At the LDA level, In1 Te2 Tl3 (No. 8) (remark: doubtful: it includes the strain energy of another functional's geometry) shows an energy of mixing ΔE_mix (reference states: In2Te and Tl2Te, both in space group P63/mmc) of 2.039 meV/atom.